Computed values

PtSnMoSe6 (R3), sheet, 2 layers | DFT (LDA) (remark: doubtful: the cells may differ in a second way, such as a distortion that only some of them made, so their differences needn't come from the stated change) | valence band maximum below the vacuum level: 5.7 eV
(110) cubic InN surface, 8.8 Å thin film | hybrid DFT (HSE06) | valence band maximum below the vacuum level: 5.8 eV
GaS, two-dimensional structure | DFT (PBE) | valence band maximum below the vacuum level: 6.3 eV
SrS, (001) thin film, slab thickness of about 9 Å | hybrid DFT (HSE06) | valence band maximum below the vacuum level: 5.1 eV
(110) rutile GeO₂ surface, 6.3 Å thin film | PBEsol+D3(BJ) | valence band maximum below the vacuum level: 8.0 eV
zinc-blende AlP (F-43m), (110) surface, 7.8 Å film | WC | valence band maximum below the vacuum level: 5.8 eV
(110) B1 YN surface, 6.9 Å thin film | HSE06@PBE | valence band maximum below the vacuum level: 3.5 eV
Ge2Sc2Se5 (P-3m1), sheet, 1 layer | r2SCAN+rVV10 | valence band maximum below the vacuum level: 6.0 eV
(0001) rhombohedral Bi₂O₃ surface (R-3c), 9.2 Å thin film | DFT (r2SCAN) | valence band maximum below the vacuum level: 4.1 eV
(10-10) rhombohedral PbCdTe₂ surface (R-3m), 6.5 Å thin film | DFT (r2SCAN) | valence band maximum below the vacuum level: 4.9 eV
rhombohedral B₄N₃P (R-3m), two-dimensional structure, 3-layer | HSE06@PBE (remark: doubtful) | valence band maximum below the vacuum level: 6.5 eV
(110) orthorhombic Cs₂PtH₃F₃ surface (Fmm2), 6.2 Å thin film | hybrid DFT (HSE06) | valence band maximum below the vacuum level: 6.3 eV